Calculated properties

Task: estimate the DFT-r2SCAN result for W2RuSi3 in P212121.
Answer: formation energy -0.28 eV/atom

Task: estimate the r2SCAN+rVV10 result for orthorhombic In₂GeSe₅ in No. 62.
Answer: volume 28.8 Å³/atom

Task: estimate the r2SCAN+rVV10 result for Bi2TaO5 in P2/c.
Answer: volume 15.1 Å³/atom

Q: What does DFT-r2SCAN give for tetragonal Ga₂MgSiP₄ in No. 121?
A: The formation energy is -0.51 eV/atom.